Simulation summary

rhombohedral ordered ZnS0.5Te0.5 (R3m), -1.5% uniaxial strain along [0001] by PBEsol on HSE06 bands + spin-orbit coupling -> electron mobility (directional average, 300 K) 477.5 cm²/Vs, electron mobility parallel to the applied stress at room temperature 493.1 cm²/Vs, average electron mobility perpendicular to the stress at room temperature 469.6 cm²/Vs, isotropically averaged hole mobility (T = 300 K) 191.7 cm²/Vs, hole mobility parallel to the applied stress at room temperature 44.14 cm²/Vs, average hole mobility perpendicular to the stress at room temperature 265.5 cm²/Vs